Relaxed structures from a DFT study of a Ga vacancy near the interface of HfO2 on GaN(0001)

They can include metastable forms and reference structures, such as a clean host or a free molecule. Learned potentials proposed many of the starting structures, and made any amorphous part.

A periodic cell (Ga149H8Hf72N150O146, net moment 3 μB), relaxed in HSE06:
525
Lattice="11.037 11.47 0 -11.92 11.47 0 0.3635 -0.1144 23.3649" pbc="T T T"
N -2.527 2.6 0.09
N 2.569 3.97 0.107
N -6.586 6.385 0.123
N 4.893 6.385 0.123
N 1.836 7.024 0.139
N -1.231 7.87 0.094
N -10.484 10.251 0.118
N 0.992 10.256 0.107
N -5.199 11.89 0.088
N 6.281 11.893 0.084
N -2.967 14.071 0.092
N -6.139 14.844 0.081
N 5.338 14.847 0.086
N 2.128 15.446 0.117
N 1.396 18.494 0.145
N -1.669 19.341 0.1
N 0.571 1.586 0.194
N -0.504 4.72 0.152
N -4.48 8.634 0.209
N 7.002 8.636 0.198
N -7.312 9.344 0.22
N 4.166 9.346 0.223
N 0.13 13.06 0.196
N -0.941 16.191 0.158
N -3.469 5.636 0.276
N -2.148 10.925 0.333
N 9.331 10.925 0.333
N -3.908 17.104 0.271
N -8.252 12.446 0.368
N 3.227 12.452 0.365
Ga 4.372 4.563 0.71
Ga 0.55 8.432 0.688
Ga -2.661 9.076 0.724
Ga 3.933 16.039 0.723
Ga 0.115 19.897 0.704
Ga -3.1 20.547 0.724
Ga -0.744 2.908 0.825
Ga 1.26 5.254 0.786
Ga -1.644 6.108 0.827
Ga -5.639 10.075 0.846
Ga 5.847 10.08 0.832
Ga -8.681 10.594 0.769
Ga 2.794 10.601 0.754
Ga -3.435 12.314 0.791
Ga 8.045 12.315 0.789
Ga -1.185 14.38 0.828
Ga -4.372 15.256 0.783
Ga 7.106 15.257 0.783
Ga 0.822 16.731 0.803
Ga -2.083 17.577 0.829
Ga -4.847 6.859 0.947
Ga 3.554 7.607 0.876
Ga -6.528 13.094 0.873
Ga 4.951 13.096 0.873
Ga -9.674 13.668 0.898
Ga 1.805 13.672 0.903
Ga -5.282 18.331 0.934
Ga 3.114 19.077 0.894
Ga -11.813 11.383 0.992
Ga -0.336 11.387 0.99
N 4.44 4.57 2.708
N 1.357 5.308 2.746
N 0.508 8.399 2.689
N -2.597 9.136 2.725
N 2.723 10.67 2.746
N 4.003 16.044 2.722
N 0.073 19.861 2.709
N -3.035 20.605 2.726
N -0.8 3.001 2.793
N -3.902 3.814 2.757
N -1.698 6.102 2.783
N 3.573 7.62 2.822
N -5.652 9.976 2.8
N 5.835 9.976 2.783
N -8.748 10.665 2.762
N -3.452 12.234 2.757
N 8.029 12.232 2.755
N -6.541 13.011 2.805
N 4.938 13.008 2.806
N -9.651 13.725 2.835
N 1.827 13.728 2.837
N -1.243 14.473 2.796
N -4.347 15.288 2.758
N 0.916 16.787 2.766
N -2.143 17.572 2.783
N -5.252 18.331 2.837
N 3.137 19.089 2.821
N -4.812 6.855 2.851
N -0.375 11.415 2.887
N -0.814 22.883 2.889
Ga 1.79 7.102 3.348
Ga -2.576 2.535 3.41
Ga 2.696 4.057 3.398
Ga -0.392 4.799 3.412
Ga -3.457 5.588 3.43
Ga 4.884 6.336 3.387
Ga -1.254 7.897 3.382
Ga -4.348 8.665 3.412
Ga 7.134 8.666 3.408
Ga -7.42 9.416 3.405
Ga 4.059 9.417 3.353
Ga -10.495 10.137 3.427
Ga 0.981 10.139 3.421
Ga -2.171 10.912 3.413
Ga 9.311 10.912 3.413
Ga -5.208 11.742 3.429
Ga 6.273 11.741 3.429
Ga -8.309 12.446 3.408
Ga 3.167 12.447 3.409
Ga -3.02 14.007 3.413
Ga -6.126 14.806 3.395
Ga 5.356 14.804 3.395
Ga 2.256 15.529 3.405
Ga -0.835 16.272 3.414
Ga -3.901 17.061 3.43
Ga 4.448 17.803 3.429
Ga 1.357 18.574 3.4
Ga -1.693 19.364 3.383
Ga 0.505 1.746 3.465
Ga 0.063 13.218 3.466
N 5.082 6.193 5.3
N 1.573 7.04 5.277
N 4.112 9.637 5.278
N 0.499 1.758 5.405
N 2.704 4.054 5.362
N -0.392 4.807 5.377
N -3.464 5.592 5.381
N -1.272 7.89 5.355
N -4.349 8.646 5.368
N 7.145 8.651 5.367
N -7.43 9.402 5.363
N 0.949 10.162 5.378
N -2.156 10.927 5.368
N 9.329 10.927 5.368
N -5.215 11.705 5.372
N 6.273 11.717 5.372
N -8.315 12.454 5.36
N 3.158 12.466 5.361
N 0.056 13.233 5.405
N -3.021 13.999 5.377
N 8.459 13.998 5.374
N -6.113 14.768 5.352
N 5.365 14.778 5.351
N 2.267 15.536 5.364
N -0.824 16.286 5.378
N -3.896 17.063 5.383
N 4.471 17.822 5.376
N 1.375 18.58 5.365
N -1.698 19.355 5.355
N 0.515 21.626 5.381
Ga 2.276 2.256 5.986
Ga -0.822 3.034 6.036
Ga 4.457 4.533 6.022
Ga 1.376 5.286 6.039
Ga -1.697 6.105 6.011
Ga -4.799 6.869 6.007
Ga 6.718 6.893 6.04
Ga 0.471 8.416 6.048
Ga -2.595 9.153 6.025
Ga 8.907 9.152 6.026
Ga -5.67 9.918 6.001
Ga 5.857 9.925 6.031
Ga -8.754 10.67 5.998
Ga 2.689 10.691 6.026
Ga -0.391 11.442 6
Ga 11.098 11.433 5.998
Ga -3.458 12.21 6.016
Ga 8.031 12.212 6.018
Ga -6.546 12.972 5.973
Ga 4.932 12.98 5.971
Ga 1.833 13.745 5.985
Ga -1.262 14.513 6.034
Ga -4.346 15.277 5.999
Ga 7.134 15.274 5.996
Ga 4.036 16.041 5.992
Ga 0.938 16.802 6.009
Ga -2.129 17.575 6.014
Ga 3.143 19.096 5.999
Ga 0.058 19.85 6.018
N 2.28 2.268 7.93
N 4.487 4.562 7.945
N -8.761 10.676 7.945
N -6.535 12.962 7.912
N 4.942 12.964 7.911
N 1.838 13.741 7.929
N 7.143 15.268 7.948
N 4.047 16.041 7.935
N -0.81 3.045 8.008
N 1.376 5.324 7.985
N -1.703 6.102 7.975
N -4.803 6.873 7.968
N 6.684 6.876 7.979
N 3.578 7.625 8.046
N 0.479 8.387 7.985
N -2.589 9.156 7.981
N 8.894 9.156 7.982
N -5.677 9.91 7.95
N 5.811 9.914 7.959
N 2.712 10.682 7.953
N -0.384 11.453 7.952
N 11.096 11.452 7.951
N -3.454 12.194 7.968
N 8.026 12.194 7.97
N -1.25 14.517 8.007
N -4.336 15.269 7.95
N 0.939 16.803 7.976
N -2.142 17.572 7.976
N 3.138 19.095 7.961
N 0.046 19.852 7.976
Ga -8.3 12.469 8.539
Ga 3.179 12.471 8.542
Ga -6.112 14.742 8.541
Ga 5.365 14.743 8.534
Ga 2.286 15.519 8.546
Ga 0.532 1.749 8.595
Ga 2.727 4.047 8.559
Ga -0.387 4.847 8.643
Ga -3.477 5.595 8.582
Ga 4.884 6.375 8.569
Ga 1.846 7.128 8.581
Ga -1.285 7.881 8.649
Ga -4.355 8.661 8.633
Ga 7.126 8.662 8.646
Ga -7.435 9.408 8.594
Ga 4.036 9.378 8.569
Ga 0.941 10.182 8.576
Ga -2.126 10.928 8.638
Ga 9.354 10.928 8.639
Ga -5.23 11.684 8.585
Ga 6.248 11.687 8.589
Ga 0.091 13.22 8.594
Ga -3.029 13.975 8.583
Ga 8.449 13.975 8.585
Ga -0.825 16.316 8.638
Ga -3.917 17.064 8.59
Ga 4.464 17.825 8.593
Ga 1.378 18.591 8.606
Ga -1.723 19.352 8.645
Ga 0.5 21.652 8.564
N 2.76 4.035 10.491
N -3.502 5.587 10.532
N -7.45 9.415 10.549
N 0.934 10.198 10.506
N -5.221 11.669 10.53
N 6.259 11.674 10.532
N -8.278 12.478 10.463
N 3.2 12.482 10.464
N -6.105 14.72 10.465
N 5.372 14.724 10.46
N 2.32 15.508 10.482
N -3.938 17.056 10.537
N 0.494 21.667 10.498
N 0.565 1.763 10.568
N -0.38 4.853 10.65
N 4.888 6.345 10.565
N 1.783 7.113 10.6
N -1.296 7.881 10.605
N -4.366 8.675 10.585
N 7.117 8.676 10.595
N 4.033 9.428 10.552
N -2.1 10.935 10.601
N 9.379 10.935 10.602
N 0.123 13.234 10.567
N -3.029 13.953 10.554
N 8.449 13.953 10.555
N -0.816 16.325 10.648
N 4.436 17.825 10.559
N 1.356 18.587 10.588
N -1.731 19.351 10.602
Ga 2.368 2.266 11.128
Ga -0.807 3.026 11.07
Ga 4.526 4.53 11.118
Ga 1.463 5.282 11.133
Ga -4.813 6.892 11.143
Ga 6.663 6.889 11.145
Ga 0.467 8.445 11.12
Ga -8.772 10.718 11.082
Ga 2.711 10.717 11.082
Ga 1.926 13.738 11.126
Ga -1.247 14.497 11.069
Ga -4.372 15.254 11.053
Ga 7.105 15.254 11.051
Ga 4.082 15.998 11.115
Ga 1.024 16.75 11.131
Ga 0.027 19.919 11.118
Ga 3.564 7.655 11.156
Ga -3.479 12.138 11.162
Ga 8 12.138 11.163
Ga -6.525 12.958 11.163
Ga 4.953 12.961 11.162
Ga 3.123 19.125 11.189
Ga -1.778 6.121 11.294
Ga -2.603 9.159 11.337
Ga 8.879 9.158 11.341
Ga -5.708 9.937 11.264
Ga 5.766 9.94 11.264
Ga -0.341 11.449 11.254
Ga 11.138 11.449 11.251
Ga -2.217 17.591 11.295
O -0.885 2.786 12.919
H -2.633 9.255 12.892
H 8.864 9.254 12.896
O -8.978 11.028 12.864
O 2.496 11.038 12.864
O -1.325 14.26 12.918
O -4.408 15.152 12.923
O 7.069 15.15 12.92
O -7.127 15.686 12.947
O 4.351 15.695 12.942
O 1.61 16.743 12.945
O 2.497 2.39 13.023
O 2.049 5.262 12.951
O -5.076 6.891 12.985
O 6.411 6.891 12.992
O 0.628 8.633 12.996
O -6.553 12.736 12.964
O 4.923 12.745 12.964
O 2.054 13.87 13.02
O 0.193 20.098 12.991
O 0.333 0.084 13.122
O -2.218 6.241 13.067
O 3.393 7.863 13.064
O -5.835 9.918 13.124
O 5.648 9.926 13.128
O -0.112 11.558 13.125
O -3.614 12.079 13.084
O 7.865 12.079 13.085
O -2.646 17.715 13.069
O 2.949 19.334 13.074
Hf 1.544 7.053 13.881
Hf -3.108 13.939 13.894
Hf 8.369 13.938 13.894
Hf 1.093 18.52 13.893
Hf 0.693 1.932 13.983
Hf 0.252 13.405 13.983
Hf -5.05 5.096 14.085
Hf -5.497 16.565 14.085
Hf -6.34 8.037 14.181
Hf 5.135 8.037 14.172
Hf -8.005 12.296 14.168
Hf 3.473 12.298 14.167
Hf 3.333 4.343 14.332
Hf -10.253 10.205 14.332
Hf 1.225 10.205 14.33
Hf 2.893 15.814 14.332
O 4.696 6.033 14.61
Hf -4.604 11.087 14.609
Hf 6.872 11.084 14.607
O 4.258 17.503 14.612
O -0.036 5.998 14.688
O -0.478 17.464 14.694
O -2.489 4.097 15.044
Hf -2.046 6.19 15.002
O -4.671 9.013 14.984
O 6.808 9.01 14.983
O -2.926 15.564 15.046
Hf -2.49 17.658 15.004
O -10.047 12.278 15.148
O 1.477 3.413 15.203
O -8.401 10.459 15.169
O 3.078 10.461 15.166
O 1.434 12.285 15.15
O 1.036 14.888 15.2
O -1.021 1.836 15.36
O 2.413 5.917 15.422
O -1.462 13.306 15.36
O 1.973 17.387 15.425
O 1.449 8.288 15.471
O -6.353 11.853 15.547
O 5.125 11.855 15.546
O -4.183 13.177 15.492
O 7.297 13.179 15.494
O -7.949 13.999 15.453
O 3.53 14.004 15.45
O 1.003 19.759 15.475
O -4.045 6.289 15.556
O -4.485 17.754 15.556
O -0.154 10.169 15.795
O -5.9 15.559 15.78
O 5.581 15.56 15.777
O -0.598 21.638 15.795
O -2.944 10.741 15.869
O 8.536 10.74 15.868
O -7.195 8.381 16.107
O 4.284 8.382 16.103
O -1.792 7.948 16.22
O -2.233 19.417 16.221
Hf 0.696 4.96 16.326
Hf 0.255 16.427 16.331
Hf -3.641 8.874 16.66
Hf 7.839 8.875 16.657
Hf -1.204 11.654 16.675
Hf 10.273 11.655 16.674
Hf -5.903 13.692 16.694
Hf 5.576 13.693 16.694
Hf -2.101 3.146 16.89
O -1.502 5.273 16.854
Hf -7.29 10.387 16.858
Hf 4.188 10.386 16.855
Hf -2.541 14.614 16.892
O -1.943 16.741 16.858
Hf 2.983 7.127 17
Hf -9.392 13.688 17.04
Hf 2.087 13.687 17.038
Hf 2.542 18.595 17.005
O 6.227 10.162 17.147
Hf -0.002 8.588 17.159
O -5.252 10.16 17.15
Hf -0.445 20.06 17.162
O 4.658 5.869 17.316
O 4.215 17.335 17.317
O 2.433 4.35 17.356
Hf -4.796 5.459 17.41
O 1.99 15.819 17.36
Hf -5.235 16.929 17.409
O 0.841 1.222 17.544
O 0.734 6.605 17.501
O 0.403 12.689 17.547
O 0.288 18.074 17.506
O -0.107 3.629 17.626
O -4.373 14.917 17.568
O 7.105 14.919 17.568
O -0.547 15.093 17.624
O -8.373 11.988 17.71
O 3.109 11.989 17.708
O -4.555 7.498 17.887
O 6.928 7.498 17.886
O 2.067 8.899 17.858
O 1.622 20.367 17.861
O -2.112 12.916 18.032
O 9.365 12.917 18.031
O -7.495 14.294 18.101
O 3.984 14.296 18.1
O -0.847 10.199 18.183
O -1.287 21.671 18.185
O -5.806 12.388 18.348
O 5.676 12.393 18.349
O -3.281 9.578 18.671
O 8.2 9.58 18.67
Hf 3.833 4.732 18.794
O -3.07 5.788 18.827
Hf 3.389 16.201 18.799
O -3.512 17.256 18.83
Hf -1.104 5.613 18.861
O -7.064 9.85 18.855
O 4.417 9.852 18.852
Hf -1.545 17.085 18.863
O 3.07 6.718 19.074
O -1.049 7.639 19.119
O 2.628 18.187 19.074
O -1.501 19.112 19.123
Hf 0.049 2.264 19.194
Hf -5.102 10.565 19.17
Hf 6.378 10.569 19.166
Hf -0.389 13.735 19.195
O -6.049 16.307 19.238
O 5.428 16.31 19.241
O 2.128 2.739 19.327
O 1.689 14.211 19.33
Hf -7.58 12.616 19.612
Hf 3.899 12.619 19.612
O -1.407 3.717 19.654
Hf -3.57 7.587 19.709
Hf -8.628 8.919 19.718
Hf 2.852 8.924 19.714
O -1.842 15.19 19.655
Hf -4.003 19.061 19.704
Hf -1.831 10.477 19.947
Hf 9.649 10.477 19.949
O -0.072 0.562 20.307
O -0.517 12.033 20.305
O -5.044 8.907 20.432
O 6.439 8.909 20.427
O -9.145 10.698 20.37
O 2.331 10.702 20.364
O -3.558 11.634 20.433
O 7.922 11.637 20.431
O -6.201 11.531 20.741
O 5.279 11.532 20.738
O -6.366 13.972 20.694
O 5.111 13.973 20.695
O 1.36 5.116 20.773
O 1.351 7.891 20.847
O 0.922 16.584 20.779
O 3.908 4.704 20.948
O 0.909 19.357 20.85
O -2.44 8.739 20.99
O 3.468 16.174 20.954
O -2.881 20.212 20.994
O -1.413 5.895 21.073
O -7.48 7.925 21.134
O 4 7.93 21.133
Hf -5.753 15.872 21.142
Hf 5.72 15.877 21.149
O -1.851 17.366 21.077
O -4.591 6.458 21.18
O -0.323 9.866 21.245
O -5.032 17.929 21.176
O -0.762 21.336 21.249
O 0.199 2.844 21.295
Hf -0.641 7.828 21.29
O -8.964 12.944 21.325
O 2.515 12.945 21.326
O -0.241 14.312 21.298
O -3.982 14.877 21.279
O 7.492 14.879 21.282
Hf -1.082 19.3 21.298
Hf 2.143 3.339 21.427
Hf 2.64 6.438 21.422
Hf 1.702 14.81 21.437
Hf 2.199 17.907 21.436
Hf -4.822 12.805 21.499
Hf 6.657 12.809 21.496
Hf -10.479 11.412 21.617
Hf 0.997 11.414 21.612
Hf -1.479 3.922 21.682
Hf -1.917 15.392 21.683
Hf -5.698 8.021 22.066
Hf 5.786 8.019 22.055
H -3.643 17.222 22.645
H -3.208 5.757 22.651
H -1.679 10.81 22.689
H 9.802 10.808 22.69
H -7.943 12.437 22.717
H 3.535 12.449 22.714
